DFT results

DFT (r2SCAN) predicts that Y₅Ir₄Ag in P4/mmm has a ρλ figure of merit along the worst transport axis of 26.2 ×10⁻¹⁶ Ω m².
DFT (r2SCAN) predicts that YFeB₂ in Pnma has a formation enthalpy of -0.4 eV atom⁻¹.